{"compound": "Ru(acac)3 adsorbed on Al-terminated RuAl(100) precovered with 11.2 H per nm²", "system": "1.61 nm² cell, acac: acetylacetonate", "method": "RPBE//rev-vdW-DF2", "remark": "the same calculation in rev-vdW-DF2 missed its lab check on clean surfaces", "adsorption energy (negative if bound) [eV]": -2.18, "change in adsorption energy from the clean surface (positive if weaker) [eV]": -1.32}
{"compound": "HfO₂/SiO₂/Si(001)", "system": "O atom (bonded to 3 Hf at 2.04 to 2.16 Å; 2.2 Å from the defect's centre; 4.5 Å into the amorphous HfO2 from the SiO2/HfO2 interface nearest the channel's lower face) at an O vacancy (charge 0; 4.5 Å into the amorphous HfO2 from the SiO2/HfO2 interface nearest the channel's upper face) in a stack", "method": "r²SCAN ΔSCF on HSE06 geometries", "remark": "atoms' shifts narrowly missed their lab check; one small model of the interface; a final state kept from drawing electrons into an empty level; includes this model's interface dipole", "core-level O 1s binding-energy shift (relative to the mean line inside the amorphous SiO2 on the channel's upper face without the defect) [eV]": -1.95}
{"compound": "single Ag adatom at a type-A step edge (square microfacet) of Al(111)", "method": "r²SCAN+rVV10", "remark": "this method missed its lab check on metal adatoms", "adsorption energy at the step's foot, from the free atom (negative if bound) [eV]": -3.151}
{"compound": "single Rh adatom at an Si-substituted A-type step of Rh(111), with every second edge atom replaced by Si", "method": "RPBE", "remark": "the same calculation in r2SCAN+rVV10 missed its lab check on barriers; the adatom is metastable, as it's lower once it enters or rearranges the surface; relaxed in another spin state, of nearly the same energy; the added element's arrangement is assumed", "hopping barrier on the upper terrace [eV]": 0.128, "barrier for descending the step by a hop, from its upper edge [eV]": 0.556, "Ehrlich-Schwoebel barrier by a hop (descent saddle less terrace saddle) [eV]": -0.319, "barrier for descending the step by exchange, from its upper edge [eV]": 0.094, "Ehrlich-Schwoebel barrier by exchange (descent saddle less terrace saddle) [eV]": -0.781}
{"compound": "intermetallic Cu₂Al₃", "space_group": "P3̄m1, No. 164", "system": "unsupported Ø 0.99 nm nanowire with [101̄0] axial orientation, made, 38 atoms per unit cell, composition Al₂₂Cu₁₆", "method": "RPBE on rescaled r²SCAN geometries", "remark": "run without spin, though it may be magnetic", "density of states at the Fermi level [states/(eV atom)]": 0.713}
{"compound": "gas-phase reaction CH3CH2NH2 → CH2NH2 + CH3", "method": "a collision-limit estimate on ωB97M(2)//PBE0-D3(BJ) with Lindemann falloff", "remark": "not checked against measurements", "log10 of an upper bound on the rate constant in s⁻¹ (300 °C, in 100 Pa of N2)": -13.1}
{"compound": "hydroxylated alpha-Al₂O₃ (0001) surface with 15.3 bridging OH groups per square nanometre", "system": "reaction O-H* + (O)2BCl* → (O)3B* + HCl (later ligand exchange; following O-H* + BCl3 → O-BCl2* + HCl and then O-H* + O-BCl2* → (O)2BCl* + HCl; the grafted B is bonded to two O and one OH of the surface), periodic surface cell, 1.37 nm²", "method": "r²SCAN+rVV10", "remark": "this method missed its lab check on barriers", "activation barrier [eV]": 0.22, "reverse barrier (from the adsorbed products) [eV]": 0.37, "overall barrier (largest rise from any state to a later one, desorption included) [eV]": 0.54}
{"compound": "gas-phase formation of HfBrF₃ and BBr₂F from HfF₄ and BBr₃ via ligand exchange", "method": "PBE0-D3(BJ)//ωB97X-D3(BJ)", "remark": "not checked against measurements", "reaction enthalpy at 298 K [kJ/mol]": -45.0}
{"compound": "clean Ge(100)-p(2×2) surface with asymmetric dimers", "system": "O atom (bonded to C, and to Ge of the surface; accepting an H bond from O) of intact adsorbed hexafluoroacetylacetone (enol), surface coverage 0.78 nm⁻²", "method": "r²SCAN on r²SCAN+rVV10 geometries", "Bader charge of O (ground state) [e]": -1.20, "Bader charge of O (with the core hole, counting its charge) [e]": -0.73, "adsorbate's gain of Bader electrons with the core hole (which overstates the charge transfer)": 0.35}
{"compound": "wurtzite gallium nitride", "system": "(Li_Ga + P_N) complex, charge +1, spin 1/2, about C1 symmetry, nucleus: Ga with 4 N at 1.93 to 1.99 Å, 3.01 Å from the atom with the most spin", "method": "HSE06", "remark": "this charge is never the stable one; rough, as it's sensitive to the k-mesh; the isotropic part lacks core polarization", "principal ⁶⁹Ga hyperfine value (smallest in size) [MHz]": 20.7, "principal ⁶⁹Ga hyperfine value (middle in size) [MHz]": 21.5, "principal ⁶⁹Ga hyperfine value (largest in size) [MHz]": 27.3}
{"compound": "pyridine adsorbed on Si(111), with one OH on each top Si atom", "system": "molecularly adsorbed at 0.87 per nm²", "method": "r²SCAN+rVV10", "remark": "an idealized termination", "deformation energy of the surface [eV]": 0.20, "deformation energy of the adsorbate [eV]": 0.01, "interaction energy of the deformed adsorbate and surface [eV]": -0.89, "nonlocal dispersion term of the adsorption energy [eV]": -0.25}
{"compound": "amorphous InGaZnO4 (cooled at 3 K/ps)", "system": "Zn atom (bonded to 5 O; 2.50 Å from the defect) at interstitial H (charge +1; as a hydroxyl; nearest metals Zn at 2.3 Å, Zn at 2.4 Å, Zn at 2.5 Å, Ga at 2.6 Å and In at 2.9 Å)", "method": "HSE06 on r²SCAN geometries", "remark": "such values missed their lab check; a learned potential made the glass; includes a lasting rearrangement of the glass; the sign means little, as η is near 1", "quadrupole coupling C_Q of ⁶⁷Zn [MHz]": -11.1}
{"compound": "HfO₂ (hafnium oxide)", "space_group": "Pca2₁, No. 29", "system": "(C_O + Si_Hf) complex, charge -1, spin 1/2, on the O site with 4 Hf at a mean 2.18 Å, about C1 symmetry, nucleus: Si with 3 O at 1.68 to 1.74 Å and 1 C at 1.86 Å, part of the defect, 1.86 Å from the atom with the most spin", "method": "HSE06", "remark": "this charge is never the stable one; the electron may be partly the host's own", "net spin on the atom (in its Voronoi cell) [electrons]": 0.002, "net s spin on the atom (in its PAW sphere) [electrons]": -0.005, "net p spin on the atom (in its PAW sphere) [electrons]": -0.004, "net d spin on the atom (in its PAW sphere) [electrons]": 0.004}
{"compound": "zinc-blende indium phosphide", "system": "(P_In + V_In) complex, charge 0, spin 1/2, about Cs symmetry, nucleus: In with 4 P at 2.55 to 2.58 Å, 2.55 Å from the atom with the most spin, mean of 2 alike", "method": "PBEsol on HSE06 geometries", "remark": "a lower, rearranged state exists", "net spin on the atom (in its Voronoi cell) [electrons]": 0.009}
{"compound": "gaseous PtCl2(tmeda)", "system": "name: dichloro(tetramethylethylenediamine)platinum", "method": "binary-encounter-Bethe (BEB) theory on G0W0 levels//ωB97X-D3(BJ)", "remark": "not checked against measurements", "peak total electron-impact ionization cross section [Å²]": 38.4, "electron energy at the peak of the ionization cross section [eV]": 71}
{"compound": "the transition state of the gas-phase protolysis W(NH2)3Cl3 + NH3 → W(NH2)4Cl2 + HCl", "system": "singlet path, step 1 of 2", "method": "ωB97X-V", "magnitude of the imaginary frequency [cm-1]": 142, "total Hirshfeld charge on the first reactant's atoms [e]": -0.22}
{"compound": "amorphous In-Ga mixed oxide with a molar In-to-Ga ratio of 1:1", "system": "O atom (bonded to 2 In and 1 Ga; 3.29 Å from the defect) at an O vacancy with one H 2.1 Å away (charge -1; as H on metal; the missing O was bonded to 2 In and 1 Ga; the metals nearest to the vacant site are Ga at 1.6 Å, In at 2.0 Å, In at 2.2 Å, In at 3.7 Å and Ga at 3.7 Å)", "method": "r2SCAN", "remark": "not checked against measurements; a learned potential made the glass; it may ionize in a larger cell; metals trap two of the electrons, and in HSE06 such forms are almost never as stable as charge +1; without the cell's charged background, about 0.2 eV higher per unit of positive charge; with the core hole its sign may differ", "initial-state O 1s binding-energy shift (relative to its element's mean in the defect-free film) [eV]": -0.61, "initial-state O 1s binding-energy shift (relative to the same atom without the defect) [eV]": -0.33}
{"compound": "α-cristobalite SiO₂(101) with a single-silanol density of 4.9 nm⁻²", "system": "loss peak (mostly the O-H stretch of weakly hydrogen-bonded OH bonded to Si; the lower in wavenumber of 2 such) in the infrared difference spectrum (after less before, reacting groups only, field normal to the surface, 20 cm-1 line width) of the step O-H* + MoCl5 → O-MoCl4* + HCl, supercell cross-section 1.6 nm²", "method": "r²SCAN+rVV10", "remark": "not checked against measurements; the product may have lower forms", "infrared intensity lost (per cell, as that of one line of the same height) [km/mol]": 35}
{"compound": "bare Re(0001)", "system": "ordered monolayer of the amine C18H39N (R-NH2 → RNH2*, R = octadecyl), 3.81 molecules per nm², 1 per cell", "method": "optB88-vdW on rev-vdW-DF2 geometries", "remark": "this kind of calculation missed its lab check; such changes were mostly too negative; noisy by about 0.05 eV", "change in work function on coating [eV]": -2.64}
{"compound": "amorphous In-Ga-Zn oxide (In:Ga:Zn = 1:4:1)", "system": "O atom (bonded to 3 Ga and 1 Zn; 3.49 Å from the defect) at an O vacancy holding two H (charge 0; as two H on metals; the missing O was bonded to 1 In, 1 Ga and 2 Zn; nearest metals Zn at 1.9 Å, Zn at 2.0 Å, In at 2.2 Å, Ga at 2.3 Å and Ga at 3.6 Å)", "method": "LAK on r²SCAN geometries", "remark": "such values missed their lab check; a learned potential made the glass; includes a lasting rearrangement of the glass", "quadrupole coupling C_Q of ¹⁷O [MHz]": -2.82}
{"compound": "NiF₂(110)", "system": "reaction Ni* + 2 F* + 2 Hhfac(g) → Ni vacancy + Ni(hfac)2(g) + 2 HF(g) at a top Ni atom (originally bonded to 5 F), 1.20 nm^2 surface supercell", "method": "r²SCAN+rVV10", "remark": "this method missed its lab check on which materials etch; a structure isn't fully relaxed; another spin state is close in energy", "overall reaction energy per atom removed [eV]": 3.57}
{"compound": "bare cubic TaN(100), distorted", "system": "Mg atom (bonded to 7 C, and to N of the surface) of intact adsorbed MgCp2, coverage 0.65 per nm²", "method": "r²SCAN+rVV10", "remark": "the thin slab distorts; the surface is metastable, as it has a lower form; partly dissociated, with a bond stretched by over 18%", "shortest bond length Mg-C [Å]": 2.20, "longest bond length Mg-C [Å]": 2.39, "bond length Mg-N (to the surface) [Å]": 2.08, "height above the adsorbate-free surface's top heavy atom [Å]": 1.6}
{"compound": "C on Ga's site with added H near the interface of Si3N4 on the polar faces of GaN", "system": "depth 5.7 Å in the GaN, Ga-polar (0001) face against Si₃N₄, interface 1", "method": "r2SCAN", "remark": "one site in one model; the passivant doesn't stay bonded at the defect; not checked against measurements", "passivation reaction energy (negative if exothermic) exchanging atoms with H2 molecules (Fermi level at mid-gap of GaN) [eV]": -0.75}
{"compound": "amorphous In-Zn oxide (In:Zn = 5:1)", "system": "O atom (bonded to 2 In and 1 Zn; 2.87 Å from the defect) at interstitial H (charge -1; as H on metal; nearest metals Zn at 1.7 Å, In at 2.0 Å, Zn at 2.5 Å, Zn at 3.2 Å and In at 3.3 Å)", "method": "r2SCAN", "remark": "such values missed their lab check; a learned potential made the glass; usually not the lowest form at this charge", "quadrupole coupling C_Q of ¹⁷O [MHz]": 4.09, "field-gradient asymmetry η": 0.44}
{"compound": "perovskite SrHfO₃ with 1 La and 1 Li both substituting for Sr per 8 formula units", "system": "min-energy config. found, stress = 0, SG Pm", "method": "r²SCAN+rVV10", "remark": "not checked against measurements", "mean bond length of Hf [Å]": 2.078, "shortest bond of Hf [Å]": 2.037, "effective coordination number of Hf": 6, "largest displacement of Hf from its ideal site [Å]": 0.08, "largest displacement of O from its ideal site [Å]": 0.52}
{"compound": "La-doped polar orthorhombic HfO₂ (Pca2₁) with La on 6.25% of cation sites and charge-compensating vacancies on 1.56% of O sites", "system": "ε = -2% (biaxial), (111) film, Hf₃₀La₂O₆₃ SQS supercell, uniform P reversal, spacer and polar layers trading places", "method": "LDA", "remark": "not checked against measurements", "switching barrier [meV per formula unit]": 60.0, "energy of the reversed state relative to the start, with the dopants left in place [meV per formula unit]": 33.2, "spontaneous polarization (half the charge switched along c) [μC/cm²]": 54.8}
{"compound": "[VO(C₂H₅O₇P₂)(OH)(H₂O)₂]²⁻ in aqueous solution", "system": "distorted octahedral, doublet, ligand bound by 2 phosphoryl O, protonated at alcohol O and phosphoryl O; ligand, in any protonation state: 1-hydroxyethane-1,1-diphosphonate", "method": "B3LYP-D4/C-PCM with no outer waters", "O-H bond length of the most positive H [Å]": 0.972, "zero-point energy [kJ/mol]": 428.9, "coordination number of V": 6}
{"compound": "bare AlN(10-10)", "system": "ordered monolayer of the thiol C12H10S (R-SH → RS* + H*, R = biphenyl-4-yl, H* on a surface anion), 4.32 molecules per nm², 2 per cell", "method": "r²SCAN+rVV10 on rev-vdW-DF2 geometries", "remark": "this kind of calculation missed its lab check; such changes were mostly too negative", "change in work function on coating (the step in the vacuum level, with no band bending) [eV]": -0.62}
{"compound": "Si₀.₅Ge₀.₅(100)-2×1 with one H saturating the dangling bond of each dimer atom", "system": "etch step (*Ge)(*Si)GeF2 + HF(g) + H2O(g) → (*Si)GeF3 + *GeH + H2O(g) (HF breaking the Ge-Ge back bond, with H2O as the proton's relay; once the site has reacted with 1 HF), the Ge whose 2.42 Å bond is severed, initially bonded to F (1.75, 1.77 Å), Si (2.39 Å) and Ge (2.42 Å), simulation cell of 1.22 nm²", "method": "rev-vdW-DF2//r²SCAN+rVV10", "remark": "not checked against measurements; one random arrangement of the alloy", "co-adsorption energy of both molecules before reaction (negative if bound) [eV]": -0.93, "reaction energy (from the separated reactants to the separated products) [eV]": 0.07, "reaction energy (from the separated reactants to the adsorbed products, before desorption) [eV]": -0.29, "desorption energy of the gaseous product [eV]": 0.35}
{"compound": "hydroxylated wurtzite ZnO(0001), with 5.6 bridging OH per nm²", "system": "surface Zn atom (bonded to 3 O, and to O of the adsorbate; 1.5 Å below the adsorbate-free surface's top heavy atom) beside the adsorbed product of the step O-ZnMe* + H2O → O-Zn(OH)* + CH4 (earlier: ZnMe2 binds at O-H and loses Me as CH4), coverage 0.92 per nm²", "method": "r²SCAN ΔSCF on r²SCAN+rVV10 geometries", "remark": "its lab check passed, but had no case like this; the slab has an unscreened polarization field; the slab's own field lowers the top's lines by roughly 0.2 eV against the substrate's; the product may have lower forms", "core-level Zn 2p3/2 binding-energy shift (relative to the substrate's own line) [eV]": 0.05, "initial-state part of the Zn 2p3/2 shift (relative to the substrate's own line) [eV]": -0.03}
{"compound": "O_1 on clean GaAs(110)", "method": "transition-state theory on HSE06//r²SCAN+rVV10 with r²SCAN+rVV10's prefactor", "remark": "the same calculation in r2SCAN+rVV10 missed its lab check on barriers; the saddle lies beneath the surface", "rate per path of hopping in the easiest direction (25 °C) [s⁻¹]": 2.8e-26, "rate per path of hopping in the easiest direction (100 °C) [s⁻¹]": 1.5e-18, "rate per path of hopping in the easiest direction (250 °C) [s⁻¹]": 1e-09, "rate per path of hopping in the easiest direction (400 °C) [s⁻¹]": 8e-05}
{"compound": "surface step H₂O* + O* → 2 OH* on the Mo(110) surface at a preadsorbed O coverage of 8.0 nm⁻²", "system": "cell cross-section 1.12 nm^2", "method": "harmonic transition-state theory on rev-vdW-DF2", "remark": "this method missed its lab check on clean surfaces' barriers; the layer rearranges into a higher form than its reference, and a lower one may exist", "log10 of the forward rate constant in s⁻¹ (200 °C, per site at unit coverages)": 8.6, "log10 of the forward rate constant in s⁻¹ (300 °C, per site at unit coverages)": 9.3, "log10 of the forward rate constant in s⁻¹ (400 °C, per site at unit coverages)": 9.8, "log10 of the backward rate constant in s⁻¹ (300 °C, per site at unit coverages)": 7.1}